DFT results

## hexagonal Ni5Sb [#189]
DFT-r2SCAN results
theoretical energy band gap: 0.0 eV

## Ca2BiInO6 [R-3]
r2SCANh results
magnetic moment: 0.0 Bohr magnetons per atom

## trigonal RbLiCrO4 [#159]
DFT-r2SCAN results
E_form: -2.2 eV atom⁻¹

## cubic Dy3Au3Sb4 [#220]
DFT-PBE results
density: 10.61 g/cm3
decomposition energy (negative if stable): -52 meV atom⁻¹

## orthorhombic Fe2BrF5 [#38]
r2SCAN+U results
magnetic moment: 0.0 Bohr magnetons per atom

## tetragonal CeMg4NiAg4 [#83]
DFT-r2SCAN results
E_form: -0.1 eV atom⁻¹

## hexagonal Rb2Se2 [#189]
HSEsol results
theoretical energy band gap: 1.8 eV

## hexagonal Lu2Rh9B6 [#191]
DFT-r2SCAN results
mean atomic volume: 13 Å3/atom